Calculated properties

Crystal	Symmetry	Theory	V/N [A^3/atom]
Li2In2S3Se	C2	r2SCAN+SOC	24